First-principles data

AgCuHgSnTe4 (#82), (001) face, HgSn termination above 2 Te by r2SCAN+rVV10 => electron work function 4.3 eV